- AlO (aluminum monoxide) [Imm2], keeping the GaO lattice: CHGNet 0.3.0 (machine-learned potential) shear modulus (Hill average) 18.34 GPa, Young's modulus (Hill average) 51.22 GPa, Poisson's ratio (Hill average) 0.396, longitudinal speed of sound in a polycrystal 6.893 km/s, transverse speed of sound in a polycrystal 2.857 km/s, elastic Debye temperature 382.9 K
- I4 Mg1 V1 [C2/m], 120° spiral magnetic order: HSE06+D3(BJ) largest spin moment on one atom 2.659 μB, energy relative to the parallel start 11.39 meV per V atom
- Hg1 Mg2 Sn2 Te5 [P1], keeping the Cd2Sn2HgTe5 lattice: HSE06 hybrid DFT calculated band gap 0.0 eV
- Al1 C2 O1 Ti4 [P-6m2]: DFT (PBEsol) formation energy -1.3 eV per atom
- Mn5 O12 V4 [C2/c]: PBEsol+SOC magnetic moment 1.5 μB per atom
- ordered ReSnS3.5Se0.5 [P3m1]: TM density of states within about 0.4 eV of the Fermi level 0.456 states/eV per atom, spin polarisation near the Fermi level 28.67 %, largest spin moment on one atom 0.856 μB
- Cu1 Ni3 [Pmm2]: DFT-LDA magnetic moment 0.3 μB per atom
- SrPtAl2 [P21/m]: DFT (PBEsol) density of states within about 0.4 eV of the Fermi level 0.468 states/eV per atom, shear modulus (Hill average) 37.76 GPa, Young's modulus (Hill average) 94.57 GPa, highest zone-centre vibration of the computed cell 345.6 cm⁻¹, Poisson's ratio (Hill average) 0.252, longitudinal speed of sound in a polycrystal 4.204 km/s